HSE06 on r2SCAN geometries predicts that an O atom (bonded to 2 In and 1 Ga at 1.82 to 2.12 Å) in amorphous InGaZnO₄ quenched at 270 K/ps (defect-free, quenched sample 6) (remark: such values missed their lab check; a learned potential made the glass) has a C_Q(¹⁷O) of 5.73 MHz.